Simulation summary

Formula & System & Theory & Remark & Result \\
\hline
nonpolar o-phase (Pbcn) Hf$_{0.5}$Zr$_{0.5}$O$_2$ (100) film with 6 layers of metal ions and vacuum on both sides & 4.9 × 5.7 × 5.2 Å cell setting, Hf/Zr ordered in alternate layers, substitutional NH on 1 O site(s) per 30 Å² of each surface & r²SCAN+rVV10 & the same calculation in HSE06 missed its lab check; it may have no barrier to the lower form; sensitive to the arrangement of H; only metastable; the k-mesh can miss a band edge & IE from the bulk valence band edge (two-face mean) 6.80 eV \\
nonpolar o-phase (Pbcn) ZrO$_2$ (010) film with 6 layers of metal ions and vacuum on both sides & planes indexed using lattice constants 5.0, 5.6, 5.2 Å, after adsorption of 1 H$_2$O on each face of the 26 Å² cell & r²SCAN+rVV10 & the same calculation in HSE06 missed its lab check; the Pbcn crystal isn't quite a minimum; it may have no barrier to the lower form; sensitive to the arrangement of H; only metastable; the k-mesh can miss a band edge & IE from the bulk valence band edge (two-face mean) 7.54 eV \\
free-standing HfO$_2$ slab (parent phase: tetragonal P42/nmc, orientation: (110), cation layers: 2) & indices referred to a 3.6 × 3.6 × 5.2 Å cell, in-plane lattice parameters optimized, as-cut areas used, clean surfaces & HSE06 on r²SCAN+rVV10 geometries & not checked against measurements; the film left that phase as it relaxed, and what it became depends on the search; the k-mesh can miss a band edge & ionisation energy I (mean of top and bottom faces) 9.54 eV; E$_{vac}$ − E$_{CBM}$ averaged over both faces 2.75 eV; calculated band gap E$_g$ (counting any surface states) 6.78 eV \\